Task: estimate the DFT-r2SCAN result for KLaHf₂O₆ (#121).
Answer: ΔEf -3.52 eV/atom

Q: What does DFT-r2SCAN give for VMo2B6 (R-3m)?
A: The ΔEf is -0.56 eV/atom.

Q: What does DFT-r2SCAN give for BaSrSi2O6 (P21)?
A: The ΔEf is -3.23 eV/atom.

Task: estimate the DFT-PBE result for Cs2BeF4 (F-43m).
Answer: ΔEf -2.85 eV/atom

Q: What does DFT-r2SCAN give for KNiTl(CN)₂ (#123)?
A: The ΔEf is -0.19 eV/atom.

Q: What does DFT-r2SCAN give for VMnB₃ (#63)?
A: The ΔEf is -0.67 eV/atom.

Q: What does DFT-r2SCAN give for Na₂CaCu₃O₆ (#2)?
A: The ΔEf is -1.42 eV/atom.

Q: What does r²SCAN+rVV10 give for Cu2UO4 (C2/m)?
A: The ΔEf is -2.03 eV/atom.